Simulation summary

Within r2SCAN, LiTi₄Ta₁₄Re₁₆Bi₄ (No. 123) is found to have a magnetic moment of 0.00 μB/atom. digallium tritelluride (No. 86) was studied in r²SCAN+rVV10, where its magnetic moment equals 0.00 μB/atom. CrSn₃Ge₃Te₇ (No. 146) was studied in r2SCAN, where its magnetic moment equals 0.29 μB/atom. Within r2SCAN, La₂OS (No. 166) is found to have a magnetic moment of 0.00 μB/atom. Within r²SCAN+U, LiNi₁₆IrO₁₈ (No. 162) is found to have a magnetic moment of 0.00 μB/atom. GdCu₂O₄ (No. 15) was studied in r²SCAN+U, where its magnetic moment equals 0.00 μB/atom. Within PBEsol, Mo₄N₃ (No. 139) is found to have a magnetic moment of 0.00 μB/atom. Within r²SCAN+rVV10, TlScS₂ (No. 166) is found to have a magnetic moment of 0.00 μB/atom. Within r2SCAN, Tl₂Hf₅N₄ (No. 166) is found to have a magnetic moment of 0.00 μB/atom. Within r2SCAN, Ni7Ti9O24 (R3) (remark: the magnetic order is undecided) is found to have a magnetic moment of 0.30 μB/atom. Within r²SCAN+rVV10, niobium trisulfide (No. 11) is found to have a magnetic moment of 0.00 μB/atom. Zn2W3O8 (P63mc) was studied in r2SCAN, where its magnetic moment equals 0.00 μB/atom. Within r2SCAN, AcWN₃ (No. 160) is found to have a magnetic moment of 0.00 μB/atom. Within r2SCAN, Hf₃TaC₄ (No. 12) is found to have a magnetic moment of 0.00 μB/atom. Na₂LuScO₄ (No. 12) was studied in r²SCAN+rVV10, where its magnetic moment equals 0.00 μB/atom. ScGaO₃ (No. 194) was studied in HSE06, where its magnetic moment equals 0.00 μB/atom.